{"formula": "hexagonal MgV₄AlC₂", "sg": "P-6m2", "case": "(11-20)-oriented surface, 5.8 Å film", "xc": "PET-OMat-S (machine-learned potential)", "surface energy [J/m2]": 2.51}
{"formula": "orthorhombic TaCo₆Al₅", "sg": "Cmmm", "case": "(010)-oriented surface, 18.3 Å film", "xc": "BEEF-vdW", "remark": "doubtful: it includes the strain energy of another functional's geometry", "surface energy [J/m2]": 1.98}
{"formula": "orthorhombic Co₄Pt₃Ni", "sg": "Immm", "case": "(010)-oriented surface, 3.7 Å film", "xc": "PBEsol", "surface energy [J/m2]": 2.54}
{"formula": "IrCuB", "sg": "Fdd2", "case": "(100) surface, 8.6 Å film", "xc": "r2SCAN+SOC", "remark": "doubtful: it includes the strain energy of another functional's geometry", "surface energy [J/m2]": 2.13}
{"formula": "hexagonal ScAl₂", "sg": "P6/mmm", "case": "(11-20)-oriented surface, 11.1 Å film", "xc": "r2SCAN", "surface energy [J/m2]": 1.36}
{"formula": "TaW", "sg": "Fd-3m", "case": "(311) surface, 7.7 Å film", "xc": "PBEsol", "surface energy [J/m2]": 3.66}
{"formula": "beta-NaGaO₂", "case": "(010)-oriented surface, 7.2 Å film", "xc": "PBEsol+D3", "remark": "doubtful: it includes the strain energy of another functional's geometry", "surface energy [J/m2]": 1.40}
{"formula": "hexagonal Y₆MnAs₂", "sg": "P-62m", "case": "(10-10)-oriented surface, 20.2 Å film", "xc": "MACE-MPA-0 (machine-learned potential)", "surface energy [J/m2]": 0.75}
{"formula": "tetragonal YFeSi", "sg": "P4/nmm", "case": "(100)-oriented surface, 8.0 Å film", "xc": "AM05", "remark": "doubtful: it includes the strain energy of another functional's geometry", "surface energy [J/m2]": 2.00}
{"formula": "tetragonal Cu₂MnSiS₄", "sg": "I-42m", "case": "(100)-oriented surface, 5.3 Å film", "xc": "HSE06", "remark": "doubtful: it includes the strain energy of another functional's geometry", "surface energy [J/m2]": 0.51}
{"formula": "monoclinic ordered Mg₀.₅Zn₀.₅SiO₃", "sg": "C2/c", "case": "(001)-oriented surface, 9.9 Å film", "xc": "SevenNet-l3i5 (machine-learned potential)", "surface energy [J/m2]": 1.14}
{"formula": "monoclinic La₆NO₅", "sg": "C2/m", "case": "(010)-oriented surface, 16.3 Å film", "xc": "MACE-MPA-0 (machine-learned potential)", "surface energy [J/m2]": 0.98}
{"formula": "orthorhombic CaMg₂Ir", "sg": "Cmcm", "case": "(001)-oriented surface, 12.0 Å film", "xc": "r2SCAN", "surface energy [J/m2]": 0.89}
{"formula": "PrFe2Si2", "sg": "I4/mmm", "case": "(101) surface, 7.3 Å film", "xc": "PBEsol", "surface energy [J/m2]": 2.44}
{"formula": "rhombohedral Ca₂Pd₆Si", "sg": "R-3m", "case": "(0001)-oriented surface, 10.1 Å film", "xc": "PET-OMat-S (machine-learned potential)", "remark": "doubtful", "surface energy [J/m2]": 1.02}
{"formula": "monoclinic Zr₈CN₂", "sg": "C2/m", "case": "(010)-oriented surface, 3.8 Å film", "xc": "r2SCAN", "surface energy [J/m2]": 1.98}